* TaO(AsO4) in C2/c: r²SCAN, harmonic min. optical phonon freq. at Γ (DFT-r2SCAN, neg. if imag.) -41 cm-1, highest zone-centre mode frequency from r²SCAN, neglecting LO–TO splitting 1022 cm-1, lowest r2SCAN vibrational frequency among modes that double the unit cell (negative for an imaginary mode) -29 cm-1, frequency of the leading phonon instability in r²SCAN (negative, 0 if no mode is unstable) -41 cm-1, ω_max (r2SCAN) 1027 cm-1
* NaTi2Nb2N5 (1 0 3) surface in C2/m: r2SCAN meta-GGA γ_surf 1.2 J/m²
* CrB-type HfAl (0 4 1) surface: r2SCAN meta-GGA γ_surf 2.0 J/m²
* Sc2HfTiOs4 in I4/mmm: r2SCAN meta-GGA density ρ 13.91 g/cc, cohesive energy of the solid 7.02 eV/atom, DOS at E_F 0.59 per eV per atom
* GdBi7MnGe7Te20 in Cm: r²SCAN+rVV10 enthalpy of formation -0.3 eV/atom
* Tl2Si2O7 in C2/m: r²SCAN+rVV10 net magnetic moment μ 0.0 μB per atom
* CdZn3Te4 in P-43m: r²SCAN+rVV10 density ρ 5.73 g/cc, E_compound − E_competing phases 11 meV atom⁻¹, cohesive energy of the solid 2.57 eV/atom
* Pt2Zn (1 0 5) surface in I4/mmm: r2SCAN meta-GGA work function φ 5.2 eV
* K4Sc14S21 in Cm: r2SCAN meta-GGA shear modulus of elasticity 26 GPa, modulus of elasticity 65 GPa
* RbSrGa(PO4)2 in C222: r2SCAN meta-GGA atomic volume 18 Å³/atom
* I-Cu2WS4 in I-42m: r2SCAN meta-GGA enthalpy of formation -0.5 eV/atom
* ZrPt5Al in P4/mmm: r2SCAN meta-GGA B_0 212 GPa